Computed values

O12P4Rb2Sr (I-4) by HSE06 -> calculated VBM–CBM gap 7.56 eV
AlF6GaZn (P312) by HSE06 -> calculated VBM–CBM gap 5.54 eV
MnNi2Y2 (Immm) by r2SCAN -> calculated VBM–CBM gap 0.00 eV
CrFeGaC (P-3m1) by r2SCAN -> calculated VBM–CBM gap 0.00 eV
Br6InK3Rb2 (C2/m) by HSE06 -> calculated VBM–CBM gap 4.06 eV
potassium hexachlorotungstate(V) (KWCl6) (C2/c) by HSE06 -> calculated VBM–CBM gap 1.37 eV
MgO12Zr6 (R-3) by r2SCAN -> calculated VBM–CBM gap 0.00 eV
Cs2Cr(NO3)5 (P3221) by HSE06 -> calculated VBM–CBM gap 4.75 eV
Ag3Mg2Zr (P4/mmm) by r2SCAN -> calculated VBM–CBM gap 0.00 eV
NiPd3Se4 (P42/m) by HSE06 -> calculated VBM–CBM gap 0.41 eV
NiS8Ti4 (C2/m) by HSE06 -> calculated VBM–CBM gap 0.00 eV
Au2F19Sb3Xe2 (P-1) by HSE06 -> calculated VBM–CBM gap 1.39 eV